formula; case; functional; remark; orientationally averaged electronic relative permittivity εr,∞; long-wavelength refractive index n∞ averaged over polarisation directions; experiment
zinc selenide; +1% isotropic strain within the (111) plane; DFT (PBE); doubtful; 7.446; 2.729; unstrained ZnSe (F-43m): electronic permittivity = 6.1 (300 K), refractive index = 2.44 (in the infrared)